rMS-RPBEl gives rhombohedral Re<sub>4</sub>S<sub>4</sub>Te<sub>3</sub>Se [R3m] (+1% biaxial strain in the (0001) plane, other dimensions held) an energy difference ΔE with respect to the unstrained lattice of 2.337 meV atom⁻¹ and a mean in-plane stress (negative in compression) of 1.819 GPa.